DFT results

* (110) LaNi2SiGe surface (space group I4mm), film thickness 8.2 Å: DFT-LDA vacuum work function 4.0 eV
* Ta2NbWO8 (space group P-1): DFT (PBEsol) formation energy from the elements -2.5 eV/atom
* SnSi2N4 (space group Pm): r2SCAN meta-GGA (remark: doubtful) harmonic average of the effective mass of holes over crystal directions 4.709 m_e
* (100) TiVO4 surface (space group Cmmm), film thickness 12.8 Å: DFT-LDA average DOS within approximately ±0.2 eV of the Fermi level 0.349 states/eV per atom
* auricupride (AuCu3), neutral copper vacancy, 32-atom host supercell: DFT (PBE) average outward displacement of the defect's nearest neighbors -0.019 angstrom, max. displacement of host atoms 0.063 angstrom
* AgAl, film with its surfaces parallel to the (11-20) planes, slab thickness of about 9 Å: DFT-LDA (remark: doubtful) average DOS within approximately ±0.2 eV of the Fermi level 0.430 states/eV per atom
* (001) orthorhombic PtSi surface, film thickness 8.9 Å: PET-MAD-S 1.6 (machine-learned potential) γ_surf 1.6 J m⁻²
* (11-20) TaNbCN surface (space group R3m), film thickness 7.8 Å: DFT (PBE) vacuum work function 3.9 eV
* Ti2WMoSe4Te3S (space group Pm): SCAN average DOS within approximately ±0.4 eV of the Fermi level 0.504 states/eV per atom
* (0001) Cu2ZrP2 surface (space group P-3m1), film thickness 6.1 Å: RPBE average DOS within approximately ±0.2 eV of the Fermi level 0.191 states/eV per atom
* MgCdHf2Re4Fe4 (space group P1): r2SCAN meta-GGA average DOS within approximately ±0.4 eV of the Fermi level 0.704 states/eV per atom, spin polarization near E_F 4.05 %, maximum spin magnetic moment on a single atom 2.324 μB
* (110) L10 PtPd surface (space group P4/mmm), film thickness 13.6 Å: DFT (PBE) (remark: doubtful: it includes the strain energy of another functional's geometry) γ_surf 1.7 J m⁻²
* CoNi3Si8 (space group Pm-3m), bismuth on the silicon site, 1 of 16 replaced: DFT (PBE) substitution energy 3.1 eV
* (100) GeSc2Te4 surface (space group I-4m2), film thickness 5.8 Å: DFT (PBEsol) γ_surf 0.3 J m⁻²
* (010) InGaAlAs3 surface (space group Imm2), film thickness 4.2 Å: HSE06@PBE calculated E_g 2.0 eV
* WTiSe2Te2 (space group P3m1), neutral tungsten-on-titanium antisite, 24-atom cell, μ_i = μ_i(pure element): DFT-LDA (remark: doubtful: it includes the strain energy of another functional's geometry) ΔE_f 2.2 eV
* HfTiN2 (space group Pmmm), sulfur on the nitrogen site (next to 2 Hf and 4 Ti), +0.5% biaxial strain in the (100) plane (cubic {110}), 1 in 16 substituted: DFT (PBE) (remark: doubtful: it includes the strain energy of another functional's geometry) substitution energy 2.6 eV
* Hf3ZrCN3 (space group Amm2): PBE+SOC (remark: doubtful: it includes the strain energy of another functional's geometry) mixing energy relative to Hf4CN3 and Zr4CN3 in the Cmmm structure -6.425 meV/atom
* BaNiS2 (space group P4/nmm): DFT (PBEsol) average DOS within approximately ±0.2 eV of the Fermi level 0.462 states/eV per atom
* InSb, film with its surfaces parallel to the (10-10) planes, thickness ~12 Å, P replacing the outermost Sb atoms: rVV10 electron affinity (EA) 4.7 eV
* Si2GeP3, 2D slab: DFT (PBE) mean nearest-neighbor separation 2.295 angstrom, geometric thickness (center to center of the outermost atoms) 4.900 angstrom, unit cell dimension a 3.567 angstrom, b lattice parameter 20.76 angstrom, average distance d_avg from Ge to the 4 nearest atoms 2.370 angstrom, average distance d_avg from Si to the 4 nearest atoms 2.315 angstrom
* TaWSi4 (space group C2/m), neutral silicon vacancy (next to 5 Si, 3 Ta and 2 W), 36-atom host supercell: r2SCAN+SOC average DOS within approximately ±0.4 eV of the Fermi level 0.293 states/eV per atom
* ZrTiMoSi6 (space group P2), Na substituting for Zr, 1 in 4: DFT (PBEsol) substitution energy 4.2 eV
* TaS2, 2D slab: DFT-LDA average DOS within approximately ±0.4 eV of the Fermi level 0.440 states/eV per atom